{"compound": "CdCu7O8 (cadmium copper oxide)", "space_group": "P3m1, trigonal", "system": "-1% (0001) biaxial strain", "method": "PBEsol", "electronic density of states near the Fermi level (within about 0.4 eV) [states/eV per atom]": 1.006, "strain energy [meV atom⁻¹]": 1.020, "average in-plane stress (σ_xx + σ_yy)/2 (tensile > 0) [GPa]": -1.394}
{"compound": "lanthanum stannate pyrochlore", "system": "[001], [110] shear strain component = +2.25%", "method": "PET-OMat-S+D3(BJ) (machine-learned potential)", "strain energy [meV atom⁻¹]": 1.847, "σ_shear [GPa]": 1.868}
{"compound": "Ba2SnGeO6", "space_group": "P4/mmm", "method": "MACE-MPA-0 (machine-learned potential)", "elastic constant C44 [GPa]": 98.55, "Voigt-Reuss-Hill Poisson ratio ν_VRH": 0.232, "longitudinal sound velocity v_l (polycrystalline) [km/s]": 6.098, "shear sound speed (polycrystalline) [km/s]": 3.603, "Debye temperature (elastic) [K]": 497.4}
{"compound": "intermetallic CrRu3", "space_group": "Pm-3m, cubic", "method": "PBEsol", "volume [Å3/atom]": 12.9}
{"compound": "intermetallic YAgGa", "space_group": "C2/m, monoclinic", "method": "HSE12s+SOC", "computed VBM–CBM gap [eV]": 0.00}
{"compound": "TiSi", "space_group": "Cmmm", "system": "+1.5% uniaxial strain along [001]", "method": "PBEsol", "volume [Å3/atom]": 14.2}
{"compound": "Al2GaSb2As", "space_group": "I4mm, tetragonal", "method": "PET-OMAD-S (machine-learned potential)", "remark": "without LO-TO splitting", "maximum zone-center phonon frequency (no LO-TO splitting) [cm⁻¹]": 245}
{"compound": "Co2ZrSi2", "space_group": "I4/mmm", "method": "PBEsol", "computed VBM–CBM gap [eV]": 0.00}
{"compound": "Al2Ga2S5Se", "space_group": "C2", "system": "-0.75% biaxial strain in the (001) plane", "method": "HSE06", "computed VBM–CBM gap [eV]": 2.05}
{"compound": "Zr2Ti2C3 (zirconium titanium carbide)", "space_group": "C2/m, monoclinic", "method": "PBEsol+DMFT", "largest persistent d-electron local moment in the paramagnet [μ_B]": 0.079, "instantaneous d-shell moment (maximum over sites) [μ_B]": 1.514, "m*/m_band": 1.068}
{"compound": "AgH4WNS4", "space_group": "I-4", "method": "mBJ", "strong-absorption onset (α = 10 μm⁻¹) [eV]": 2.351, "R(589 nm) [%]": 22.80, "index of refraction at 589 nm": 2.828, "extinction coefficient at 589 nm": 0.006, "index of refraction at 193 nm": 1.811, "extinction coefficient at 193 nm": 1.136}
{"compound": "BaCaTaNbO6", "space_group": "F-43m", "system": "+3% uniaxial strain along [001], other dimensions held", "method": "optB88-vdW", "electronic density of states near the Fermi level (within about 0.2 eV) [states/eV per atom]": 0.295, "strain energy [meV atom⁻¹]": 11.75, "uniaxial stress (+ tensile, − compressive) [GPa]": 9.042}
{"compound": "CsK2TlCl4 (cesium potassium thallium chloride)", "space_group": "P2/m, monoclinic", "method": "r2SCAN", "ΔE_f [eV per atom]": -1.95}
{"compound": "SnGe2C4Si", "space_group": "I-4, tetragonal", "method": "PET-OMAD-S (machine-learned potential)", "volume [Å3/atom]": 12.4}
{"compound": "Ba2Sr4N3H3", "space_group": "C2/m, monoclinic", "method": "r²SCAN+rVV10", "effective mass of electrons [m₀]": 0.57}
{"compound": "sodium monouranate", "space_group": "Pbam, orthorhombic", "system": "[100], [010] shear strain component = +1.5%", "method": "PBEsol", "lowest Γ-point phonon frequency excluding acoustic modes (imaginary reported as negative) [cm⁻¹]": 55.67, "ε_∞ (isotropic average)": 3.833, "directionally averaged long-wavelength refractive index": 1.958}